Simulation summary

| formula | space group | case | method | remark | result |
|---|---|---|---|---|---|
| Ni3Sn4 | C2/m | (001) surface, 5.0 Å film | GGA-PBEsol | - | electronic DOS in a window of about ±0.2 eV centered on the Fermi energy 0.705 states/eV per atom |
| (100) pyrite-type PdSe2 surface | - | 9.5 Å film | PW91 | - | electronic DOS in a window of about ±0.2 eV centered on the Fermi energy 0.409 states/eV per atom |
| Ta2AsP | Imm2 | - | GGA-PBEsol | - | electronic DOS in a window of about ±0.2 eV centered on the Fermi energy 0.134 states/eV per atom; shear modulus (VRH average) 113.1 GPa; Hill Young's modulus E_H 286.5 GPa |
| AlCu | R-3m | (10-10) surface, 4.8 Å film | GGA-PBEsol | - | electronic DOS in a window of about ±0.2 eV centered on the Fermi energy 0.459 states/eV per atom |
| CoNiSi2 | Pmm2 | (110) surface, 4.4 Å film | GGA-PBE | - | electronic DOS in a window of about ±0.2 eV centered on the Fermi energy 0.774 states/eV per atom; maximum site-projected spin moment 0.000 Bohr magnetons |
| orthorhombic PdNiSi2 (palladium nickel silicide) | Pmm2 | (110) slab, 9.1 Å film | r²SCAN+rVV10 | - | electronic DOS in a window of about ±0.2 eV centered on the Fermi energy 0.240 states/eV per atom |
| orthorhombic WMoN2 (tungsten molybdenum nitride) | Imm2 | - | GGA-PBE | - | electronic DOS in a window of about ±0.2 eV centered on the Fermi energy 0.532 states/eV per atom; average v_F 5.775 10⁵ m/s |
| rock-salt LaSe | Fm-3m | (001) surface, 9.2 Å film | BLYP | - | electronic DOS in a window of about ±0.2 eV centered on the Fermi energy 0.563 states/eV per atom |
| Y3Au2 | - | (100) film, about 8 Å thick, with Pt for the outermost Au | GGA-PBE | - | electronic DOS in a window of about ±0.2 eV centered on the Fermi energy 1.067 states/eV per atom |
| cubic MoCoSi (molybdenum cobalt silicide) | F-43m | (110) slab, 9.8 Å film | GGA-PBE | doubtful | electronic DOS in a window of about ±0.2 eV centered on the Fermi energy 0.606 states/eV per atom |
| orthorhombic Ti2VCN2 | Immm | - | DFT-LDA | - | electronic DOS in a window of about ±0.2 eV centered on the Fermi energy 0.455 states/eV per atom |
| (010) monoclinic Ni-Cu-Al compound NiCu4Al5 surface | Cm | 4.1 Å film | r²SCAN | doubtful | electronic DOS in a window of about ±0.2 eV centered on the Fermi energy 0.388 states/eV per atom |
| (0001) rhombohedral Ag surface | R-3m | 7.3 Å film | GGA-PBE | doubtful | electronic DOS in a window of about ±0.2 eV centered on the Fermi energy 0.305 states/eV per atom |
| orthorhombic PtPdSi2 (platinum palladium silicide) | Pmn21 | (010) slab, 5.6 Å film | GGA-PBEsol | - | electronic DOS in a window of about ±0.2 eV centered on the Fermi energy 0.573 states/eV per atom |
| PtTe | R-3m | (11-20) surface, 7.9 Å film | GGA-PBE | - | electronic DOS in a window of about ±0.2 eV centered on the Fermi energy 0.504 states/eV per atom |
| (110) monoclinic Nb-Mo compound Nb3Mo4 surface | C2/m | 9.2 Å film | r²SCAN | - | electronic DOS in a window of about ±0.2 eV centered on the Fermi energy 0.941 states/eV per atom |
| trigonal Ir2ZnSi2 (iridium zinc silicide) | P-3m1 | - | GGA-PBEsol | - | electronic DOS in a window of about ±0.2 eV centered on the Fermi energy 0.316 states/eV per atom |
| (11-20) trigonal NbWCN surface | P3m1 | 5.8 Å film | GGA-PBEsol | - | electronic DOS in a window of about ±0.2 eV centered on the Fermi energy 0.630 states/eV per atom |
| HfTi3N4 | C2/m | (010) surface, 7.6 Å film | DFT-LDA | - | electronic DOS in a window of about ±0.2 eV centered on the Fermi energy 0.554 states/eV per atom |
| In | I4/mmm | (100) surface, 8.4 Å film | WC | doubtful | electronic DOS in a window of about ±0.2 eV centered on the Fermi energy 0.375 states/eV per atom |
| Ni-Al compound NiAl2 | - | (001) slab, about 12 Å thick ({001} on the underlying tetragonal axes), with In for the outermost Al | GGA-PBE | - | electronic DOS in a window of about ±0.2 eV centered on the Fermi energy 0.534 states/eV per atom |
| orthorhombic GeSi4C | Imm2 | - | MS2 | - | electronic DOS in a window of about ±0.2 eV centered on the Fermi energy 0.018 states/eV per atom |
| (111) CaF2-type CoSi2 surface | - | 15.3 Å film | GGA-PBE | - | electronic DOS in a window of about ±0.2 eV centered on the Fermi energy 0.460 states/eV per atom |
| tetragonal HfTaNbC3 (hafnium tantalum niobium carbide) | I4mm | - | r²SCAN | - | electronic DOS in a window of about ±0.2 eV centered on the Fermi energy 0.302 states/eV per atom |